{"formula": "substrate-free ZrO₂ film with a thickness of 10 cation layers, cut parallel to the (111) plane of the polar Pca21 crystal", "case": "polar axis c, with 1 × (F⁻ added on the positive face and O replaced by F on the negative face) per 46 Å² cell", "xc": "r2SCAN+rVV10", "remark": "not checked against measurements", "mean bond length of F bound to 2 cations (at the polarization's negative face) [Å]": 2.19, "mean Bader charge of F bound to 2 cations (at the polarization's negative face) [e]": -0.79, "mean bond length of O bound to 2 cations (at the polarization's negative face) [Å]": 2.00, "mean Bader charge of O bound to 2 cations (at the polarization's negative face) [e]": -1.27, "mean bond length of O bound to 3 cations (at the polarization's negative face) [Å]": 2.16, "mean Bader charge of O bound to 3 cations (at the polarization's negative face) [e]": -1.33}